Computed values

compound; symmetry; method; valence-band separation E_v1 − E_v2 [eV]
Na4Ti5O12; P-3, no. 147; r²SCAN; 0.00
Pb3(SeO3)2Cl2; C2/c, no. 15; r²SCAN; 0.17
CsZnScS3; Cmcm, no. 63; r²SCAN+rVV10; 0.01
Sr2LaTaN4; Pmn21, no. 31; r²SCAN; 0.14
K3PdCl5; P4/mbm; r²SCAN+rVV10; 0.00
K2N2SO5; Pnma, no. 62; r²SCAN; 0.00
Ca4BiAsBr2; P2/m; r²SCAN+rVV10; 0.26
KInBrCl; P4mm, no. 99; r²SCAN+rVV10; 2.89
Sr2ZnMoO6; I4/m; r²SCAN; 0.00
Ag2RuO2F4; C2/m, no. 12; r²SCAN+rVV10; 0.35
B2SeS2; I41md; r²SCAN; 0.00
C4H8N2O2; Pbca; r²SCAN+rVV10; 0.00
Sr4SnSe5; I4, no. 79; r²SCAN+rVV10; 1.17
Hf2Ni2GaSb; I-42d, no. 122; r²SCAN; 0.00
Ca2SiS4 (calcium thiosilicate); Fddd, no. 70; r²SCAN; 0.28
RbAgGeF6; P312, no. 149; r²SCAN; 0.00
K2Sn2S3; I213; r²SCAN+rVV10; 1.32
Pd2PoO4; I41/a, no. 88; r²SCAN; 0.00
HgIn2Se3S; P1; r²SCAN+rVV10; 0.01
Cs2Sr(CO3)2; R-3m; r²SCAN; 0.10
GaSnAsO6; P-31c, no. 163; r²SCAN; 0.00
Sr4Nb3O10(PO4); P1, no. 1; r²SCAN; 0.66
CsZnF3 (cesium zinc trifluoride); P63/mmc, no. 194; r²SCAN; 0.00
cubic lanthanum oxide; -; r²SCAN; 0.06